Calculated properties

Ir3Co, (100) film, about 8 Å thick, with Rh for the outermost Co by DFT-PBEsol => work function Φ 5.54 eV
LaAg2Zn, (11-20) film, about 11 Å thick (on the ordered crystal's own axes) by DFT-PBEsol => work function Φ 3.71 eV
Mg2KCsSbAs in #44 by DFT-PBEsol => isotropic aggregate VP 3.161 km s⁻¹, shear sound speed (polycrystalline) 1.867 km s⁻¹, elastic-constant Debye temperature TD 194.9 K
GaPt2Mg4Ge in #187 by rMS-RPBEl => density of states within about 0.2 eV of the Fermi energy 0.163 states/eV per atom
SbTeBr in #156 by HSE06+D3(BJ) => calculated minimum direct band gap 1.250 eV, hole effective mass (harmonic mean over directions) 0.808 m_e
Bi4Al2Ba3 in #12 by SevenNet-l3i5 (machine-learned potential) => Hill-averaged shear modulus GH 7.38 GPa, Young's modulus E in the Hill approximation 20.43 GPa, frequency of the highest optical mode at Γ in the computed cell 197.7 cm⁻¹, isotropic Poisson ratio (VRH) 0.385, isotropic aggregate VP 2.487 km s⁻¹, shear sound speed (polycrystalline) 1.077 km s⁻¹
Hf2NbB6 in P6/mmm by DFT-r2SCAN => calculated electronic band gap 0.00 eV
V2CuGa in P21/m by HISS => density of states within about 0.2 eV of the Fermi energy 0.280 states/eV per atom
FeSc6Se2 in #189 by DFT-HSE06 => calculated electronic band gap 0.00 eV
NbReS4 in P-1, Bi substituting for Nb, 1 in 6 by r2SCAN+rVV10+SOC (remark: doubtful: it includes the strain energy of another functional's geometry) => substitution energy 4.64 eV
RuRhNi2Al4 in P4/mmm, Co substituting for Ru, 1 in 4 by TM => density of states within about 0.4 eV of the Fermi energy 0.448 states/eV per atom, near-EF spin polarization 1.35 %, maximum site-projected spin moment 1.026 μB
Janus SnSSe in #156 by r2SCAN+D3(BJ) => average electron effective mass 0.38 m_e
Pd5Ag2 in C2/c by HSEsol => density of states within about 0.4 eV of the Fermi energy 0.818 states/eV per atom
ordered PbSe0.75Te0.25 in #44, (100) facet, film thickness 6.2 Å by HISS+SOC => EA 3.47 eV
CuPt in #141 by DFT-PBEsol => formation energy from the elements -0.08 eV atom⁻¹
HgCd2S2Te in #44 by DFT-HSE06 (remark: doubtful) => hole effective mass (harmonic mean over directions) 0.239 m_e
GaPt6Y in #123, Ga-site Sn, 1 out of 4 by DFT-r2SCAN => unit-cell parameter a 4.048 angstrom, unit-cell parameter c 7.937 angstrom, ⟨dNN⟩ (dopant site, 12-fold coordination) 2.831 angstrom, lattice volume change on a per-atom basis 1.061 %
GaCoRuTa in #216, (110) facet, film thickness 4.3 Å by HISS => magnetic moment per atom 0.16 μB/atom
InNiO3 in Pnma, (001) surface, 5.1 Å film by DFT-r2SCAN => maximum site-projected spin moment 0.866 μB
Ni3P in #63, (001) facet, film thickness 13.1 Å by DFT-HSE06 => calculated electronic band gap 0.00 eV; vs measured: bulk Ni3P (I-4): band gap = 0 eV (a metal, no gap)
Pt4Co3Fe in #139, Co-site Ir (next to 4 Co and 8 Pt), 1 out of 12 by DFT-PBEsol (remark: doubtful) => total spin magnetic moment of the cell 37.87 μB
Ga3InSe4Te2 in #8, neutral F interstitial, 30 atoms per supercell by DFT-r2SCAN => greatest distance moved by any host atom 0.475 angstrom
BaRuIn3 in R-3m, Ir substituting for Ru, 1 in 7 by DFT-HSE06 => substitution energy -0.36 eV
LaO in #217 by TM => calculated electronic band gap 0.00 eV; vs measured: LaO (NaCl type, Fm-3m): band gap = 0 eV (metallic, no gap)
ZrHfSe2Te2 in #156, Zr-site Sc (site 1 of 2), 1 out of 6 by HSE06+D3(BJ) => substitution energy -0.28 eV
Pd2GeO6, O-site N (next to 2 Ge and 1 Pd) in a sheet, 1 out of 30 by DFT-r2SCAN (remark: doubtful) => EA 6.48 eV
KBr3 in R-3m by DFT-HSE06 => calculated minimum direct band gap 3.540 eV
Mo3Ti5 in #123, (110) facet, film thickness 4.5 Å by DFT-PBEsol => calculated electronic band gap 0.00 eV; vs measured: bulk Ti0.625Mo0.375 (alloy, bcc, Im-3m): band gap = 0 eV (a metal, no gap)
GaB3N3P in #156, (11-20) facet, film thickness 7.2 Å by r2SCAN+rVV10 => E_surf 0.21 J/m2
B2 RuSi by HSE12s => density of states within about 0.4 eV of the Fermi energy 0.102 states/eV per atom
Nb2WSi3C6 in P3m1, As substituting for C (site 1 of 6), 1 in 24 by r2SCAN+SOC (remark: doubtful: it includes the strain energy of another functional's geometry) => substitution energy 2.14 eV
SbSe2 in #164, sheet, 5-layer slab by HSE06+D3(BJ) => density of states within about 0.2 eV of the Fermi energy 0.471 states/eV per atom